r2SCAN+U run on CaLa₇Mn₈O₂₄ (calcium lanthanum manganese oxide) in Pm, no. 6 finished: net spin moment = 0.78 μB per atom
r2SCAN+U run on Sr₂CoGaO₅ (strontium cobalt gallium oxide) in Cmc2₁, no. 36 finished: net spin moment = 0.00 μB per atom
DFT-r2SCAN run on FePtCu2 in I-4m2 finished: net spin moment = 0.92 μB per atom
DFT-r2SCAN run on Fe-Pt-Zn compound FePt₈Zn₂ in C2/m, no. 12 finished: net spin moment = 0.40 μB per atom
DFT-r2SCAN run on CaSc2Ni9 in R-3m finished: net spin moment = 0.20 μB per atom
r2SCAN+rVV10 run on CuCrTe4 in C2/m finished: net spin moment = 0.00 μB per atom
DFT-r2SCAN run on TiNb14Pt in Cmmm finished: net spin moment = 0.09 μB per atom
r2SCAN+rVV10 run on Fe2TeSe in P4mm finished: net spin moment = 0.00 μB per atom
DFT-r2SCAN run on LiMnAs (lithium manganese arsenide) in P4/nmm, no. 129 finished: net spin moment = 0.00 μB per atom
DFT-r2SCAN run on Mn₂LaPN in Cmcm, no. 63 finished: net spin moment = 0.00 μB per atom
r2SCAN+rVV10 run on RbNa2PuBr6 in R3 finished: net spin moment = 0.50 μB per atom
DFT-r2SCAN run on Y-Rh-Zn compound Y₆RhZn in I4/mmm, no. 139 finished: net spin moment = 0.00 μB per atom
r2SCAN+U run on Fr₂RaU₂O₇ (francium radium uranium oxide) in I4/mmm, no. 139 finished: net spin moment = 0.00 μB per atom
DFT-r2SCAN run on La-Co compound La₃Co in P6₃/mcm, no. 193 finished: net spin moment = 0.00 μB per atom
r2SCAN+U run on Ni₆OF₁₁ in Amm2, no. 38 finished: net spin moment = 0.28 μB per atom
r2SCAN+U run on TlCaCeBr₆ (thallium calcium cerium bromide) in P3̄1c, no. 163 finished: net spin moment = 0.11 μB per atom